r2SCAN gives Au1 Ge2 La1 Ni1 (P4/nmm, tetragonal) an interband ε<sub>2</sub> averaged over 800–2500 nm of 25.